DFT results

crystal; system; method; remark; ΔE_ads of the pre-reaction complex (negative when bound) [eV]
OH-terminated α-cristobalite SiO2(101) with 4.9 OH nm⁻² as single silanols; "reaction Zn-O-H* + SiH(NMe2)3 → Zn-O-SiH(NMe2)2* + HNMe2 (next cycle's ligand exchange; following O-H* + ZnMe2 → O-ZnMe* + CH4 and then O-ZnMe* + H2O → O-Zn(OH)* + CH4; the grafted Zn is bonded to one O and one OH of the surface), calculated in a cell of 1.63 square nanometers"; r2SCAN+rVV10; "not checked against measurements; includes a rearrangement of the surface; other bonds change too; the reference surface relaxed to a lower form"; -1.07